Calculations on the strontium-nitrogen pair (Sr<sub>Hf</sub>–N<sub>O</sub>) in baddeleyite-type HfO<sub>2</sub> (in its lowest form at each charge) with HSE06 (remark: not checked against measurements) yield a lowest principal elastic dipole moment at charge +3 and E<sub>F</sub> = E<sub>v</sub> (positive sign: defect expands the lattice) of 11.8 eV, a median eigenvalue of P<sub>ij</sub> for q = +3 and E<sub>F</sub> = E<sub>v</sub> (positive = lattice expansion) of 22.7 eV and a most positive principal value of the elastic dipole tensor for charge state +3, Fermi level pinned at the VBM (positive for an expansive defect) of 26.8 eV. With r2SCAN ΔSCF on r2SCAN+rVV10 geometries, we obtain for a C atom (in C8H13Pt; bonded to H and 2 C, and to Si of the surface) of reacted Pt(MeCp)Me3 (split into C8H13Pt (on Ge and Si) and CH3 (on Si)) on clean Si<sub>0.5</sub>Ge<sub>0.5</sub>(100)-p(2×2) with buckled dimers (coverage 0.82 per nm²) (remark: its lab check passed, but had no case like this; one random arrangement of the alloy; other products may be lower) a C 1s core ionization energy (relative to the vacuum level of the surface with no adsorbate, calibrated using one experimental peak) of 289.44 eV. With r2SCAN ΔSCF on HSE06 geometries, we obtain for an O atom (bonded to 1 H at 0.96 Å and 2 Hf at 2.00 to 2.33 Å; bonded to the added H; 2.9 Å into the amorphous HfO2 from the SiO2/HfO2 interface nearest the channel's lower face) at interstitial H (charge +1; 2.4 Å into the amorphous HfO2 from the SiO2/HfO2 interface nearest the channel's lower face) in a stack of Si(110)/SiO<sub>2</sub>/HfO<sub>2</sub> stack (remark: atoms' shifts narrowly missed their lab check; one small model of the interface; includes this model's interface dipole) an O 1s XPS peak shift on the binding-energy scale, measured from the mean position inside the defect-free amorphous SiO<sub>2</sub> covering the top of the channel of -0.29 eV. With r2SCAN, we obtain for an O vacancy near the interface of orthorhombic HfO<sub>2</sub>(100) on amorphous SiO<sub>2</sub> (0.4 Å into the orthorhombic HfO2 from interface 2, at a site bonded to 2 Hf, Fermi level at the VBM of orthorhombic HfO2, against O2 molecules) (remark: one site in one model; not checked against measurements) an E<sub>f</sub> (q = +2) of -0.96 eV, an E<sub>f</sub> (q = +1) of 2.89 eV, an E<sub>f</sub> (q = 0) of 6.72 eV, an E<sub>f</sub> (q = -1) of 11.27 eV and an E<sub>f</sub> (q = -2) of 15.63 eV. With RPBE//rev-vdW-DF2, we obtain for the reaction AlH(Cp)* → AlH* + (Cp)* on Al-terminated NiAl(100) (remark: an adsorbate's ring lies on the surface, and has nearly left its metal; the barrier may be far too high, as the path may not begin at the reactant's lowest pose; no saddle, as the path falls straight to the products) an E<sub>a</sub> along the proposed path (from the adsorbed reactant) of 0.51 eV. With B3LYP-D4/C-PCM, we obtain for the first intermediate in the aqueous cleavage of the Si-O bond of Si(OSiH3)(OH)2-OSiH3 (a cluster model of SiO2) by H3PO4 (6 further explicit waters, etchant at 1 mol/L, associative path; at this point: adduct) a Si–O(leaving group) distance of 1.679 Å. Calculations on the reaction Sc(Me-amd)3* → Sc(Me-amd)2* + Me-amd* on Al/Sc-terminated Al3Sc(111) precovered with 2.0 Me-amd per nm² (2.03 nm² cell, Me-amd: N,N'-dimethylacetamidinate) with harmonic transition-state theory on r2SCAN+rVV10//rev-vdW-DF2 (remark: the same calculation in rev-vdW-DF2 missed its lab check on clean surfaces' barriers; the layer rearranges into a higher form than its reference, and a lower one may exist; may be too fast, as any rise to the separated fragments isn't counted) yield a log10(k<sub>f</sub>/s⁻¹) at 200 °C of -3.9, a log10(k<sub>f</sub>/s⁻¹) at 300 °C of -1.7 and a log10(k<sub>f</sub>/s⁻¹) at 400 °C of -0.2. Calculations on gaseous S(NMe2)2 (name: bis(dimethylamido)sulfur) with binary-encounter-Bethe (BEB) theory on G0W0 levels//ωB97X-D3(BJ) (remark: not checked against measurements) yield a 10 eV total electron ionisation (EI) cross-section of 0.575 Å², a 12 eV total electron ionisation (EI) cross-section of 1.56 Å², a 15 eV total electron ionisation (EI) cross-section of 3.50 Å², a 20 eV total electron ionisation (EI) cross-section of 8.06 Å², a 30 eV total electron ionisation (EI) cross-section of 14.7 Å² and a 50 eV total electron ionisation (EI) cross-section of 20.0 Å². With r2SCAN+rVV10, we obtain for a gain peak (mostly the antisymmetric C-H stretch of CH3 bonded to N) in the infrared difference spectrum (after less before, reacting groups only, field normal to the surface, 20 cm-1 line width) of the step Ge-H* + Hf(NMe2)4 → Ge-Hf(NMe2)3* + HNMe2 on Ge(111), with one H on each top Ge atom (1.2 nm² cell) (remark: the product may have lower forms) a harmonic vibrational frequency of 2995 cm^-1. Calculations on a Ge dangling bond with mixed back-bonding (two Si, one Ge) near SiO<sub>2</sub>-covered relaxed Si<sub>0.25</sub>Ge<sub>0.75</sub>(001) (1.4 Å into the Si0.25Ge0.75 from interface 1, total charge 0, reaction: Ge• + NH3 → Ge-NH2 + H) with LC-ωPBE (remark: one path at one site in one model; the bonds that change differ from those named; the released atom ends up bonded, not free; an end point may not be fully relaxed; the products have a lower arrangement; not checked against measurements) yield an E<sub>a</sub>,rev of 1.19 eV. Calculations on the zinc-oxygen pair (Zn<sub>Ga</sub>–O<sub>As</sub>) in GaAs (in its lowest form at each charge) with HSE06 yield a minimum principal component of the elastic dipole tensor for q = 0 (positive = expansive) of -10.4 eV, a median of the three elastic dipole tensor eigenvalues for the defect with charge 0 (positive when the crystal tends to expand) of -10.4 eV and a largest eigenvalue of the defect force-dipole tensor at charge 0 (positive when the defect expands the lattice) of -1.4 eV. With ωB97X-D3(BJ), we obtain for the gas-phase protonolysis of Ni(acac)2 with HCOOH, forming Ni(HCOO)(acac) and enol Hacac (Hacac: acetylacetone (enol), acac: acetylacetonate) a newly formed H–O bond distance in product 2 of 1.01 Å and a Mayer bond order (MBO) of the newly formed H–O bond in the second product of 0.86. Calculations on the post-reactive complex in the gas-phase abstraction reaction of O atoms with Nb(CH<sub>3</sub>O)<sub>5</sub> to give Nb(CH<sub>3</sub>O)<sub>4</sub>(HCHO) and OH (triplet) with PW6B95-D3(BJ)//ωB97X-D3(BJ) (remark: not checked against measurements) yield a H − H(separated reactants) at 298 K of -148.9 kJ/mol. Calculations on a 5-atom Ni cluster on α-cristobalite SiO2(101) with 2.4 OSiMe3 and 2.4 OH per nm² (lowest form found, unreacted with the surface) with rev-vdW-DF2 (remark: the same calculation in r2SCAN+rVV10 missed its lab check; may include a change of the surface itself; an atom lies within the surface; rests on an intact structure that is metastable against reacting with the surface; the program warned about an electronic state) yield an average energy per atom needed to remove all atoms of the cluster from the surface to vacuum as free atoms of 2.73 eV. Calculations on V_Ga near the interface of pseudomorphic In<sub>0.5</sub>Ga<sub>0.5</sub>As on InP(001) (5.2 Å into the In0.5Ga0.5As from interface 1, at a site bonded to 4 As) with HISS (remark: one site in one model; the defect moves or rebonds away from this site; a broken-symmetry spin state; the same calculation in HSE06 missed its lab check) yield an effective correlation energy U (negative for negative-U behavior), charge state -1 of -0.09 eV. With HISS, we obtain for C on O's site in monoclinic ZrO2 [P21/c] (on the O site with 4 Zr neighbours at a mean 2.21 Å, net spin 1 μB at charge +1 and 0 μB at charge 0, in a metastable form at charge +1) (remark: one charge is never the lowest (negative U); the host also self-traps holes; such values missed their lab check) an emission FWHM at 0 K for hole capture in charge state 0 of 0.57 eV.